- orthorhombic Ni$_3$Pd$_2$Co$_3$ (#47): r2SCAN meta-GGA DOS near E$_F$ (about ±0.4 eV) 0.909 states/eV per atom, electron spin polarization in an energy window around E$_F$ -70.45 %, highest spin moment of any atom 2.072 Bohr magnetons
- Y2CrFe (R3m): mBEEF DOS near E$_F$ (about ±0.4 eV) 1.025 states/eV per atom
- tetragonal In$_9$Y$_2$La (#123), Zr$_\text{Y}$, sublattice concentration 1/4: HSE06 hybrid DFT DOS near E$_F$ (about ±0.4 eV) 0.370 states/eV per atom
- rhombohedral Ti$_2$CSb (#166), neutral O$_\text{i}$, 28-atom host supercell: r2SCAN meta-GGA DOS near E$_F$ (about ±0.4 eV) 0.667 states/eV per atom
- tetragonal Cu$_4$NiRh (#123): WC DOS near E$_F$ (about ±0.4 eV) 0.917 states/eV per atom
- tetragonal Ga$_3$Cu$_4$PtY$_2$ (#115): BEEF-vdW DOS near E$_F$ (about ±0.4 eV) 0.545 states/eV per atom
- Mo2CoRh3Cu2 (C222): DFT (PBEsol) (remark: doubtful: it relaxed to a cell whose proportions differ from the given one's by over 8%) DOS near E$_F$ (about ±0.4 eV) 0.695 states/eV per atom, isotropic shear modulus μ (Hill approximation) 107.8 GPa, E$_{VRH}$ 285.3 GPa, maximum zone-centre vibrational frequency of the computational cell 262.0 cm-1, formation energy referenced to the I4/mmm phases of MoRh$_2$Cu and MoCo$_2$Cu 17.32 meV/atom, isotropic Poisson ratio (VRH) 0.323
- rhombohedral AlRh$_3$La$_2$ (#166), neutral La$_\text{Al}$, 24-atom host supercell: HSE06 hybrid DFT DOS near E$_F$ (about ±0.4 eV) 0.391 states/eV per atom
- tetragonal Cu$_4$Ag$_3$ (#107), Zn$_\text{Cu}$ (site 2 of 4), 5% Zn doping: r2SCAN meta-GGA DOS near E$_F$ (about ±0.4 eV) 0.272 states/eV per atom
- trigonal MoZr$_3$Hf$_2$N$_6$ (#157), neutral Mo$_\text{Hf}$, 36-atom host supercell: WC DOS near E$_F$ (about ±0.4 eV) 0.385 states/eV per atom
- rhombohedral GaCu$_2$PtSc$_4$ (#166): HSE06 hybrid DFT DOS near E$_F$ (about ±0.4 eV) 0.493 states/eV per atom
- orthorhombic Co$_4$CaSrB$_4$ (#22): HSE06 hybrid DFT DOS near E$_F$ (about ±0.4 eV) 0.141 states/eV per atom
- trigonal Bi$_2$Sn$_4$Cu$_5$Au (#156), Ag$_\text{Bi}$ (next to 6 Cu), sublattice concentration 1/6: DFT (PBEsol) DOS near E$_F$ (about ±0.4 eV) 0.353 states/eV per atom
- HfZr12Al3 (P4/mmm), neutral Al vacancy (site 2 of 2), 32-atom cell: vdW-DF3-opt2 DOS near E$_F$ (about ±0.4 eV) 1.147 states/eV per atom
- trigonal Hf$_5$Si$_3$ (#162), Mo$_\text{Hf}$ (8-fold site), sublattice concentration 1/30: r2SCAN+SOC DOS near E$_F$ (about ±0.4 eV) 0.460 states/eV per atom
- trigonal AlNbZrC (#164), Sn$_\text{Al}$, sublattice concentration 1/8: r2SCAN meta-GGA DOS near E$_F$ (about ±0.4 eV) 0.360 states/eV per atom
- hexagonal Nb$_4$HfC$_3$ (#194), Zr$_\text{Hf}$, 25% Zr doping: r2SCAN meta-GGA DOS near E$_F$ (about ±0.4 eV) 0.535 states/eV per atom
- Ti3Nb3Ir2 (R32), neutral Nb-on-Ir antisite, 32-atom cell: DFT (PBEsol) DOS near E$_F$ (about ±0.4 eV) 0.928 states/eV per atom
- tetragonal NiPtCa$_2$N (#123), neutral V$_\text{Ni}$, 30-atom host supercell: r2SCAN+rVV10 (remark: doubtful) DOS near E$_F$ (about ±0.4 eV) 0.219 states/eV per atom, electron spin polarization in an energy window around E$_F$ -6.24 %, total magnetic moment per cell 2.005 Bohr magnetons, highest spin moment of any atom 0.820 Bohr magnetons
- cubic CuCo$_2$Nb (#225): r2SCAN+rVV10 DOS near E$_F$ (about ±0.4 eV) 0.486 states/eV per atom
- Mg5Zr3Ta (Imm2): DFT (PBEsol) DOS near E$_F$ (about ±0.4 eV) 0.707 states/eV per atom, isotropic shear modulus μ (Hill approximation) 32.49 GPa, E$_{VRH}$ 82.71 GPa, maximum zone-centre vibrational frequency of the computational cell 250.4 cm-1, formation energy referenced to the I4/mmm phases of Mg$_5$Zr$_4$ and Mg$_5$Ta$_4$ 10.00 meV/atom, isotropic Poisson ratio (VRH) 0.273
- tetragonal Al$_2$ZnY$_3$ (#123), Si$_\text{Al}$, sublattice concentration 1/8: BEEF-vdW DOS near E$_F$ (about ±0.4 eV) 0.571 states/eV per atom
- Ba3Sc2NbO9 (P-3m1): HSE06 hybrid DFT DOS near E$_F$ (about ±0.4 eV) 0.435 states/eV per atom
- ScTiAl6 (P4/mmm), neutral Al vacancy (next to 8 Al, 2 Sc and 2 Ti), 32-atom cell: HSE06 hybrid DFT DOS near E$_F$ (about ±0.4 eV) 0.288 states/eV per atom
- C49 TiSi2 (Cmcm), Mo substituting for Ti, 10% Mo: r2SCAN meta-GGA DOS near E$_F$ (about ±0.4 eV) 0.324 states/eV per atom
- rhombohedral Al$_3$CuNi (#160), neutral V$_\text{Al}$ (next to 6 Al, 3 Cu and 3 Ni), 35-atom host supercell: r2SCAN+rVV10 DOS near E$_F$ (about ±0.4 eV) 0.377 states/eV per atom
- monoclinic Bi$_2$AuY (#12): HSE06 hybrid DFT DOS near E$_F$ (about ±0.4 eV) 0.336 states/eV per atom
- HfNbRh6 (P4/mmm), neutral Rh vacancy (site 2 of 2), 32-atom cell: HSE12s DOS near E$_F$ (about ±0.4 eV) 0.523 states/eV per atom
- tetragonal CuRh$_3$ (#139), neutral V$_\text{Cu}$, 32-atom host supercell: HSE06 hybrid DFT DOS near E$_F$ (about ±0.4 eV) 0.790 states/eV per atom
- tetragonal GaCu$_2$Ti$_3$ (#123), Hg$_\text{Ga}$, sublattice concentration 1/4: HISS DOS near E$_F$ (about ±0.4 eV) 0.740 states/eV per atom
- hexagonal Co$_3$Y$_2$Ge (#194), neutral V$_\text{Y}$, 36-atom host supercell: DFT (PBEsol) (remark: doubtful) DOS near E$_F$ (about ±0.4 eV) 1.109 states/eV per atom, electron spin polarization in an energy window around E$_F$ -0.82 %, total magnetic moment per cell 0.326 Bohr magnetons, highest spin moment of any atom 0.660 Bohr magnetons
- tetragonal Ni$_3$PdCa$_2$As$_4$ (#115): HSE06 hybrid DFT DOS near E$_F$ (about ±0.4 eV) 0.405 states/eV per atom